Computed values

Q: What does r2SCAN give for Ca₃Ge₂P₄ (space group P2₁/c, No. 14)?
A: The modulus of rigidity is 42 GPa and the Young modulus is 101 GPa.

Q: What does PBE give for Eu₂Nb₅O₉ (space group P4/mmm, No. 123)?
A: The modulus of rigidity is 84.1 GPa and the Young modulus is 218 GPa.

Q: What does r2SCAN give for A-site-ordered perovskite CaCu₃V₄O₁₂?
A: The modulus of rigidity is 124 GPa and the Young modulus is 316 GPa.

Q: What does PBE give for HoAl₄ (space group Imma, No. 74)?
A: The modulus of rigidity is 49.5 GPa and the Young modulus is 122 GPa.

Task: estimate the r2SCAN result for Pd₂ZnAs (space group Cmcm, No. 63).
Answer: modulus of rigidity 37 GPa and Young modulus 103 GPa

Task: estimate the r2SCAN result for Sn3Ir2Te3 (space group R-3).
Answer: modulus of rigidity 57 GPa and Young modulus 141 GPa

Q: What does r2SCAN give for BiAlO₃ (space group R3m, No. 160)?
A: The modulus of rigidity is 65 GPa and the Young modulus is 168 GPa.

Q: What does r2SCAN give for Ca₂Ir₃Pt₃B₄ (space group P6/mmm, No. 191)?
A: The modulus of rigidity is 107 GPa and the Young modulus is 277 GPa.

Task: estimate the r2SCAN result for Nb₂RhB₂H (space group P4/mbm, No. 127).
Answer: modulus of rigidity 154 GPa and Young modulus 389 GPa

Task: estimate the r2SCAN result for TaCoCuAl4 (space group P4/mmm).
Answer: modulus of rigidity 96 GPa and Young modulus 236 GPa

Q: What does PBE give for Nb₃Mo₂N₆ (space group P-6m2, No. 187)?
A: The modulus of rigidity is 205 GPa and the Young modulus is 507 GPa.

Task: estimate the r2SCAN result for Ti₃SbN (space group Cmcm, No. 63).
Answer: modulus of rigidity 63 GPa and Young modulus 166 GPa

Q: What does r2SCAN give for HfNi4Cu (space group F-43m)?
A: The modulus of rigidity is 94 GPa and the Young modulus is 245 GPa.

Q: What does PBE give for Li₂(N₃)Cl (space group Pmn2₁, No. 31)?
A: The modulus of rigidity is 5.9 GPa and the Young modulus is 16 GPa.

Q: What does r2SCAN give for Ba₃Al₂Si₄ (space group P-3m1, No. 164)?
A: The modulus of rigidity is 39 GPa and the Young modulus is 94 GPa.

Q: What does r2SCAN+rVV10 give for Na₂Bi₂Al₃F₁₇ (space group P-1, No. 2) (NSP calculation)?
A: The modulus of rigidity is 33.8 GPa and the Young modulus is 81.9 GPa.

Task: estimate the r2SCAN result for RuTe2 (space group Pa-3).
Answer: modulus of rigidity 85 GPa and Young modulus 207 GPa

Task: estimate the r2SCAN+rVV10 result for GaAsO₃ (space group Pnma, No. 62).
Answer: modulus of rigidity 86 GPa and Young modulus 215 GPa

Task: estimate the r2SCAN result for PtCdPb (space group Pnma).
Answer: modulus of rigidity 24 GPa and Young modulus 65 GPa

Task: estimate the r2SCAN result for Gd₂Th₃C (space group R-3m, No. 166).
Answer: modulus of rigidity 22.6 GPa and Young modulus 58 GPa

Q: What does r2SCAN give for Zr3Ni2PdAl3 (space group P-62m)?
A: The modulus of rigidity is 62 GPa and the Young modulus is 164 GPa.

Q: What does r2SCAN+rVV10 give for BaYCuS3 (space group Cmcm)?
A: The modulus of rigidity is 34 GPa and the Young modulus is 87 GPa.

Q: What does r2SCAN give for LaNiC2 (space group I41md)?
A: The modulus of rigidity is 55 GPa and the Young modulus is 146 GPa.

Task: estimate the r2SCAN result for HfMoSi (space group Pnma, No. 62).
Answer: modulus of rigidity 113 GPa and Young modulus 285 GPa

Q: What does r2SCAN+rVV10 give for Sr₄Cr₅O₉ (space group Cmmm, No. 65)?
A: The modulus of rigidity is 78 GPa and the Young modulus is 193 GPa.

Q: What does r2SCAN give for Fe₄Pt (space group I4/m, No. 87)?
A: The modulus of rigidity is 86 GPa and the Young modulus is 224 GPa.

Q: What does r2SCAN give for Fe3PtN (space group Pm-3m)?
A: The modulus of rigidity is 73 GPa and the Young modulus is 197 GPa.

Task: estimate the r2SCAN result for Y₂NiPt (space group Pmc2₁, No. 26).
Answer: modulus of rigidity 26 GPa and Young modulus 71 GPa

Q: What does r2SCAN give for GdCoGa5 (space group P4/mmm)?
A: The modulus of rigidity is 61.9 GPa and the Young modulus is 153 GPa.

Q: What does r2SCAN+rVV10 give for KBe₂(BO₃)F₂ (space group R32, No. 155)?
A: The modulus of rigidity is 42 GPa and the Young modulus is 101 GPa.

Task: estimate the PBE result for Sc₇Sn₂B₁₀ (space group P-6m2, No. 187).
Answer: modulus of rigidity 117 GPa and Young modulus 275 GPa

Task: estimate the r2SCAN result for LaSBr (space group P21/c).
Answer: modulus of rigidity 18 GPa and Young modulus 47 GPa